Calculated properties

r2SCAN ΔSCF on r2SCAN+rVV10 geometries gives a surface Ru atom (bonded to 9 Ru, and to F of the adsorbate; level with the adsorbate-free surface's top heavy atom; one of 6 alike) beside reacted F2 (split into 2 × F (on Ru)) on clean Ru(0001) surface (coverage 0.99 per nm²) (remark: its lab check passed, but had no case like this; other products may be lower) a core-level Ru 3d5/2 binding energy (from the Fermi level, calibrated to one measured line) of 279.74 eV, a core-level Ru 3d5/2 binding-energy shift (relative to the substrate's own line) of -0.25 eV, an initial-state part of the Ru 3d5/2 shift (relative to the substrate's own line) of -0.18 eV and a final-state (screening) part of the Ru 3d5/2 shift (relative to the substrate's own line) of -0.07 eV.